DFT results

With HISS, we obtain for a Si vacancy with added H near the interface of pseudomorphic Si0.5Ge0.5 on Si(001) (3.4 Å into the Si from interface 1) (remark: one site in one model; one charge is only metastable; the same calculation in HSE06 missed its lab check) an ε(+1/0) − E<sub>VBM</sub>, Si<sub>0.5</sub>Ge<sub>0.5</sub> of -0.21 eV and an ε(-1/-2) − E<sub>VBM</sub>, Si<sub>0.5</sub>Ge<sub>0.5</sub> of 0.89 eV.
With r2SCAN, we obtain for a regular Si-Si bond with an added F atom near the SiO<sub>2</sub>/Si<sub>0.5</sub>Ge<sub>0.5</sub>(001) interface, Si<sub>0.5</sub>Ge<sub>0.5</sub> strained to Si (1.6 Å from interface 1 on the Si<sub>0.5</sub>Ge<sub>0.5</sub> side) (remark: one site in one model; a metastable level in HSE06; the passivant doesn't stay bonded at the defect; its depth differs with its charge; the same calculation in HSE06 missed its lab check) an ε(+1/0) − E<sub>VBM</sub>, Si<sub>0.5</sub>Ge<sub>0.5</sub> of 0.25 eV.